First-principles data

Within r2SCAN+rVV10, an O vacancy near the interface of amorphous SiO2 on amorphous InGaZnO4 (model 2) (1.8 Å into the amorphous SiO2 from interface 1, total charge 0, reaction: among the atoms of Si-Si + H2S, a step that breaks In-O, In-O, In-O, Zn-O, O-H and Si-S and forms In-O, In-O, In-O, In-S, Zn-S, Zn-O and Si-H) (remark: one path at one site in one model; may include a change elsewhere in the stack; only one step of a longer route, starting from an intermediate; not checked against measurements) is found to have an energy of the final state relative to the neutral site alone and H2S in the gas of -3.72 eV.